{"formula": "α-cristobalite SiO₂(101) slab bearing 4.9 single silanols (≡Si-OH) per square nanometer of surface", "case": "band of the Zr-Cl stretch of Cl bonded to Zr (one mode per cell) at the reacting site after the step Hf-O-H* + ZrCl4 → Hf-O-ZrCl3* + HCl (earlier: HfCl4 binds at O-H and loses Cl as HCl, then H2O replaces the grafted group's Cl with OH, releasing HCl (three times)), 1.6 nm² cell", "xc": "PBEsol", "remark": "the product may have lower forms", "avg. bond length (stretching bonds) [angstrom]": 2.422}
{"formula": "β-Si₃N₄(101̄0) (NH₂: 4.5 nm⁻², NH: 4.5 nm⁻²)", "case": "band of the antisymmetric Hf-N stretch of N bonded to two C and Hf (mixed with the rock of CH3 bonded to N; one mode per cell) at the reacting site after the step N-H* + Hf(NMe2)4 → N-Hf(NMe2)3* + HNMe2, 1.3 nm² cell", "xc": "rev-vdW-DF2", "remark": "the product may have lower forms", "avg. bond length (stretching bonds) [angstrom]": 2.088}
{"formula": "clean 2×1-reconstructed Si(001) surface", "case": "band of the As-H stretch of AsH2 bonded to Si (the higher in wavenumber of 2 such; one mode per cell) at the reacting site after the step AsH3(g) → AsH2* + H* (at the two atoms of one dimer (bare Si and bare Sn)), 2.4 nm² cell", "xc": "PBEsol", "remark": "the product may have lower forms", "avg. bond length (stretching bonds) [angstrom]": 1.537}
{"formula": "pristine Ru(0001) slab", "case": "band of the C-C stretch of CH bonded to two C and Ru (mixed with the skeletal bend at Ru bonded to two C and 9 Ru; the 4th highest in wavenumber of 5 such; one mode per cell) at the reacting site after the step RuCp2 → Ru(C5H5)* + C5H5*, 1.0 nm² cell", "xc": "PBEsol", "remark": "the product may have lower forms", "avg. bond length (stretching bonds) [angstrom]": 1.466}